NiRu₂Sc₃(110) in P4/mmm (d_slab = 6.7 Å) was studied in SevenNet-0 (machine-learned potential), where its E_surf equals 1.53 J/m².